Crystal  Symmetry  Case  measured  Theory  Calculated largest spacing between adjacent energy levels near the Fermi level [eV]  Calculated HOMO-LUMO gap [eV]
Pb5Sn3SeTe7  #8  neutral lead-site vacancy (site 2 of 5), 48-site supercell  -  GGA-PBEsol  0.332  0.000
Zn2SeTe  #25  arsenic on the tellurium site (site 2 of 2), 16.7% As doping  undoped ZnSe0.5Te0.5 (alloy, F-43m): band gap 2.3 eV  HSE06  1.266  0.000